Task: estimate the r²SCAN ΔSCF on r²SCAN+rVV10 geometries result for a surface Ni atom (bonded to 4 Si, and to As of the adsorbate; 0.2 Å above the adsorbate-free surface's top heavy atom) beside intact adsorbed AsH3 on NiSi(010) (clean surface, Pnma indexing, b = shortest axis) (adsorbed at an areal density of 0.89/nm²) (remark: its lab check passed, but had no case like this; the thin slab distorts; the surface is metastable, as it has a lower form; at best metastable, as a reacted form is lower).
Answer: core-level Ni 2p3/2 binding-energy shift (relative to the substrate's own line) -0.55 eV, initial-state part of the Ni 2p3/2 shift (relative to the substrate's own line) -0.55 eV and final-state (screening) part of the Ni 2p3/2 shift (relative to the substrate's own line) 0.00 eV